Calculated properties

Calculations on an ordered monolayer of the sulfonic acid C4H10O3S (R-SO3H → RSO3* + H*, R = butyl, H* on a surface anion) on bare rutile TiO2(110) (3.49 molecules per nm², 2 per cell) with BEEF-vdW on rev-vdW-DF2 geometries (remark: not checked against measurements; sensitive to the slab's thickness) yield a reaction energy per molecule (from the uncoated surface and the gas, negative if favourable) of -1.62 eV.
Calculations on an ordered monolayer of the amine C18H39N (R-NH2 → RNH2*, R = octadecyl) on adsorbate-free rutile-type SnO2(110) (2.33 molecules per square nanometre, with 1 in the computational cell) with optB88-vdW on rev-vdW-DF2 geometries (remark: not checked against measurements; sensitive to the slab's thickness) yield a reaction energy per molecule (from the uncoated surface and the gas, negative if favourable) of -4.09 eV.
With optB88-vdW on rev-vdW-DF2 geometries, we obtain for an ordered monolayer of the thiol C12H10S (R-SH → RS* + ½ H2, R = biphenyl-4-yl) on bare Rh(111) (4.6 molecules per nm², 2 per cell) (remark: not checked against measurements) a reaction energy per molecule (from the uncoated surface and the gas, negative if favourable) of -2.52 eV.
With BEEF-vdW on rev-vdW-DF2 geometries, we obtain for an ordered monolayer of the phosphonic acid C6H2F5O3P (R-PO(OH)2 → RPO3H* + ½ H2, R = pentafluorophenyl) on bare Pt(111) surface (3 molecules per square nanometre, with 1 in the computational cell) (remark: not checked against measurements) a reaction energy per molecule (from the uncoated surface and the gas, negative if favourable) of -0.60 eV and a work function of the uncoated surface of 5.92 eV.
With BEEF-vdW on rev-vdW-DF2 geometries, we obtain for an ordered monolayer of the sulfonic acid C12H26O3S (R-SO3H → RSO3* + H*, R = dodecyl, H* on a surface anion) on clean MgO(100) surface (4.55 molecules per square nanometre, with 2 in the computational cell) (remark: not checked against measurements) a reaction energy per molecule (from the uncoated surface and the gas, negative if favourable) of -2.35 eV.
With BEEF-vdW on rev-vdW-DF2 geometries, we obtain for an ordered monolayer of the carboxylic acid C13H26O2 (R-COOH → RCOO* + H*, R = dodecyl, H* on a surface anion) on bare α-Al2O3(1-102) (4.11 molecules per nm², 1 per cell) (remark: not checked against measurements) a reaction energy per molecule (from the uncoated surface and the gas, negative if favourable) of -3.35 eV.
With BEEF-vdW on rev-vdW-DF2 geometries, we obtain for an ordered monolayer of the sulfonic acid C18H38O3S (R-SO3H → RSO3* + ½ H2, R = octadecyl) on bare Ta(110) surface (3.72 molecules per square nanometre, with 2 in the computational cell) (remark: not checked against measurements) a reaction energy per molecule (from the uncoated surface and the gas, negative if favourable) of -3.48 eV and a work function of the uncoated surface of 5.00 eV.
Calculations on an ordered monolayer of the alcohol C4H10O (R-OH → RO* + ½ H2, R = butyl) on bare Ir(111) (5.24 molecules per nm², 1 per cell) with optB88-vdW on rev-vdW-DF2 geometries (remark: not checked against measurements; a thicker slab probably binds a little more strongly) yield a reaction energy per molecule (from the uncoated surface and the gas, negative if favourable) of -0.45 eV.
Calculations on an ordered monolayer of the phosphonic acid C12H11O3P (R-PO(OH)2 → RPO3H* + H*, R = biphenyl-4-yl, H* on a surface anion) on bare wurtzite ZnO(10-10) (2.39 molecules per nm², 2 per cell) with BEEF-vdW on rev-vdW-DF2 geometries (remark: not checked against measurements; protons moved, so the layer isn't quite the equation's product) yield a reaction energy per molecule (from the uncoated surface and the gas, negative if favourable) of -3.43 eV.
Calculations on an ordered monolayer of the amine C4H11N (R-NH2 → RNH2*, R = butyl) on bare AlN(10-10) (3.24 molecules per nm², 1 per cell) with r2SCAN+rVV10 on rev-vdW-DF2 geometries (remark: not checked against measurements; protons moved, so the layer isn't quite the equation's product) yield a reaction energy per molecule (from the uncoated surface and the gas, negative if favourable) of -2.94 eV.
Calculations on an ordered monolayer of the phosphonic acid C4H11O3P (R-PO(OH)2 → RPO3H* + ½ H2, R = butyl) on bare Cu(110) surface (3.72 molecules per square nanometre, with 1 in the computational cell) with rev-vdW-DF2 (remark: not checked against measurements; a thicker slab binds a little more weakly) yield a reaction energy per molecule (from the uncoated surface and the gas, negative if favourable) of -2.20 eV and a reaction energy per area (from the uncoated surface and the gas, negative if favourable) of -8.2 eV/nm².
With rev-vdW-DF2, we obtain for an ordered monolayer of the phosphonic acid C18H39O3P (R-PO(OH)2 → RPO3* + H2, R = octadecyl) on bare Al(111) surface (4.15 molecules per square nanometre, with 2 in the computational cell) (remark: not checked against measurements; a thicker slab binds a little more weakly) a reaction energy per molecule (from the uncoated surface and the gas, negative if favourable) of -4.67 eV and a reaction energy per area (from the uncoated surface and the gas, negative if favourable) of -19.4 eV/nm².
With rev-vdW-DF2, we obtain for an ordered monolayer of the sulfonic acid C10H5F17O3S (R-SO3H → RSO3* + ½ H2, R = 1H,1H,2H,2H-perfluorodecyl) on bare Au(111) (2.29 molecules per nm², 1 per cell) (remark: not checked against measurements; without the herringbone reconstruction) a reaction energy per molecule (from the uncoated surface and the gas, negative if favourable) of -0.63 eV, a reaction energy per area (from the uncoated surface and the gas, negative if favourable) of -1.4 eV/nm² and a work function of the uncoated surface of 5.47 eV.
Calculations on an ordered monolayer of the alkyne C14H26 (C-H* + R-C≡CH → C-CH=CHR*, R = dodecyl) on H-passivated diamond(111) surface, with every outermost C atom capped by one H (3.65 molecules per square nanometre, with 1 in the computational cell) with r2SCAN+rVV10 on rev-vdW-DF2 geometries (remark: not checked against measurements) yield a reaction energy per molecule (from the uncoated surface and the gas, negative if favourable) of -2.19 eV.
With rev-vdW-DF2, we obtain for an ordered monolayer of the phosphonic acid C4H11O3P (R-PO(OH)2 → RPO3H* + ½ H2, R = butyl) on bare TiC(100) (3.06 molecules per nm², 2 per cell) (remark: not checked against measurements) a reaction energy per molecule (from the uncoated surface and the gas, negative if favourable) of -2.02 eV, a reaction energy per area (from the uncoated surface and the gas, negative if favourable) of -6.2 eV/nm² and a work function of the uncoated surface of 4.69 eV.
Calculations on an ordered monolayer of the thiol C12H26S (R-SH → RS* + H*, R = dodecyl, H* on a surface anion) on bare tetragonal SrTiO3(001), TiO2-ended (4.95 molecules per nm², 3 per cell) with rev-vdW-DF2 (remark: not checked against measurements; protons moved, so the layer isn't quite the equation's product) yield a reaction energy per molecule (from the uncoated surface and the gas, negative if favourable) of -1.95 eV and a reaction energy per area (from the uncoated surface and the gas, negative if favourable) of -9.7 eV/nm².